bare molybdenum(110), reaction SiH3(NiPr2) → SiH2(NiPr2)* + H* (SiH3(NiPr2) = (diisopropylamino)silane) at a full inhibitor layer of butanethiol (bound by BuSH → C4H9S* + ½ H2; 5.9 per nm²), less one molecule per cell,, 10 Pa gas pressure, 1.54 nm² cell by transition-state theory on r2SCAN+rVV10 (remark: not checked against measurements; from a constrained structure, not a true saddle; other bonds change too; the top may be a constrained point on the way into the layer; with estimated vibrations) -> log10 of the net rate per site in s⁻¹, ignoring competing reactions (150 °C) -11.4, log10 of the net rate per site in s⁻¹, ignoring competing reactions (250 °C) -9.6, log10 of the net rate per site in s⁻¹, ignoring competing reactions (350 °C) -8.3
am-InGaZnO4, In atom (bonded to 5 O; to 6 O without the defect; 2.35 Å from the defect) at an O vacancy holding one H (charge +1; as H on metal; the missing O was bonded to 1 In, 2 Ga and 1 Zn; nearest metals Ga at 1.9 Å, Zn at 2.1 Å, In at 2.3 Å, Ga at 2.5 Å and Ga at 2.9 Å) by r2SCAN (remark: not checked against measurements; a learned potential made the glass; without the cell's charged background, about 0.2 eV higher per unit of positive charge; with the core hole its sign may differ) -> initial-state In 1s binding-energy shift (relative to its element's mean in the defect-free film) 0.28 eV, initial-state In 1s binding-energy shift (relative to the same atom without the defect) 0.53 eV
InGaZnO4 (R3m) with F on 6.25% of the O sites (3.1×10²¹ cm⁻³), crystal with Ga and Zn in separate layers, periodic array of neutral dopants, site beside 1 Ga and 3 Zn, at the undoped r2SCAN lattice, site symmetry 3m, no spin-orbit coupling by r2SCAN (remark: not checked against measurements; another form is close in energy, and other methods may prefer it) -> Fermi level above the conduction band edge (undoped host with as many electrons in rigid bands) 1.979 eV, density of states at the Fermi level (undoped host with as many electrons in rigid bands) 3.4e+21 per eV per cm³
the aqueous cleavage of the Si-H bond of Si(OSiH3)(SiH3)(OH)-H (a cluster model of silicon with oxygen) by F⁻, 3 further explicit waters, etchant at 1 mol/L, associative path by ωB97M-V/SMD//B3LYP-D4 (remark: this method missed its lab check; the change with temperature is unreliable) -> Gibbs energy barrier at 80 °C (largest rise from the reactants or any minimum reached first) 78.5 kJ/mol, log10 of the Eyring rate per bond in s⁻¹ (80 °C, 1 mol/L of etchant) 1.3